Ba3FeN3 (space group P6_3/m, no. 176), biaxially strained by -4.5% in the (0001) plane
functional: DFT (PBEsol)
lattice parameter along the a axis: 7.603 Å
unit-cell edge length c: 5.754 Å
D_calc: 5.878 g/cm³
average nearest-neighbour interatomic distance: 2.141 Å
shortest center-to-vertex distance in the Fe coordination polyhedron: 1.708 Å
maximum distance from Fe to its first-shell neighbors: 1.708 Å

YSc2InN4 (space group I4/mmm), -1.6% uniaxial strain along [110]
functional: DFT (PBE)
lattice parameter along the a axis: 4.654 Å
unit-cell edge length c: 9.347 Å
D_calc: 5.737 g/cm³
average nearest-neighbour interatomic distance: 2.327 Å
shortest center-to-vertex distance in the Y coordination polyhedron: 2.327 Å
maximum distance from Y to its first-shell neighbors: 2.332 Å